Task: estimate the linear response in PBEsol result for Ba1 Bi1 Sb2 Sr1 [No. 44].
Answer: λep 1.12

Q: What does linear response in r2SCAN give for TiGa2Si [I4/mmm]?
A: The λep is 0.62.